Simulation summary

Formula & Symmetry & System & Functional & Remark & Result \\
\hline
LaRhNiSnSb & P4/nmm & -2% biaxial strain in the (100) plane & r2SCAN meta-GGA & - & density of electronic states g(E) within roughly 0.2 eV on either side of the Fermi level 0.610 states/eV per atom; E$_{strain}$ 11.27 meV/atom; mean in-plane stress (negative in compression) -4.441 GPa \\
WTa$_3$Se$_8$ & P$\bar{6}$m2 & - & vdW-DF2 & - & cell volume per atom 24.8 Å³ per atom \\
WGe$_2$ & I4/mmm & +2.4% biaxial strain in the (001) plane & GGA-PBEsol & - & density of electronic states g(E) within roughly 0.2 eV on either side of the Fermi level 0.259 states/eV per atom; mean carrier speed at the Fermi energy 4.219 10⁵ m/s; E$_{strain}$ 21.46 meV/atom; mean in-plane stress (negative in compression) 9.315 GPa \\
C4H10NO5Re & Pca21 & at 0.5 GPa & HSEsol+SOC & - & theoretical smallest direct gap 5.252 eV \\
LaZnGe & P6$_3$/mmc & on the lattice of CaZnGe & r2SCAN meta-GGA & - & theoretical band gap 0.00 eV \\
Ni$_4$In$_2$SnSb & Pm & - & HSE06 hybrid DFT & - & density of electronic states g(E) within roughly 0.2 eV on either side of the Fermi level 0.323 states/eV per atom \\
CsLaCdTe$_3$ & Cmcm & +0.75% uniaxial strain along [100] & r2SCAN meta-GGA & - & E$_{strain}$ 0.240 meV/atom; uniaxial stress (tension positive) 0.281 GPa \\
Cu$_3$Ni$_3$Cd$_2$ & Pmmm & - & MACE-MPA-0 (machine-learned potential) & - & bulk modulus B 126 GPa \\
Al7PAs2Sb4 & R3m & - & mTASK & - & average electron effective mass 0.35 m_0 \\
ordered Si$_{0.5}$Ge$_{0.5}$ & P$\bar{3}$m1 & - & GGA-PBEsol & - & cell volume per atom 21.2 Å³ per atom \\
HfPtGe & Pnma & - & SCAN & - & theoretical band gap 0.00 eV \\
Al2SSeTe & P1 & - & GGA-PBEsol & doubtful: it relaxed to a cell whose proportions differ from the given one's by over 8% & threshold energy for strong absorption (10 per micrometer) 2.862 eV; R(589 nm) 25.38 %; refractive index n (λ = 589 nm) 3.030; extinction coefficient k at 589 nm 0.032; refractive index n (λ = 193 nm) 1.748; extinction coefficient k at 193 nm 2.395 \\
MgGe6 & Cmcm & - & GGA-PBEsol & - & density of electronic states g(E) within roughly 0.4 eV on either side of the Fermi level 0.322 states/eV per atom \\
V5Si & Cmmm & - & GGA-PBEsol & - & density of electronic states g(E) within roughly 0.2 eV on either side of the Fermi level 0.963 states/eV per atom \\
In$_8$Pb$_2$AsP$_3$ & Pm & - & GGA-PBEsol & without LO-TO splitting & ω$_{max}$(Γ) 260 cm^-1 \\
V2ReS6 & Cm & +1.5% uniaxial strain along [010] & HSE06+D3(BJ) & - & density of electronic states g(E) within roughly 0.2 eV on either side of the Fermi level 0.320 states/eV per atom \\